Simulation summary

orthorhombic Ni$_{3}$SSe$_{2}$ [Cmcm] by PBEsol => density of states within about 0.4 eV of the Fermi energy 1.040 states/eV per atom